First-principles data

With r2SCAN, we obtain for B at the Σ3 (112)[1-10] symmetric tilt grain boundary (coherent twin) in bcc W (1.36 solute atoms per nm²) (remark: this method missed its lab check) a segregation energy from its most stable site in bulk W (negative if bound) (most stable site) of -1.70 eV.